First-principles data

Calculations on tetragonal Ga2N7Sc2Y3 (I4/mmm) with PET-OMat-S+D3(BJ) (machine-learned potential) yield a cell volume per atom of 12 Å3/atom.

Calculations on hexagonal ordered Cs0.5K0.5BaSb (P-6m2) with DFT (r2SCAN) yield a cell volume per atom of 41 Å3/atom.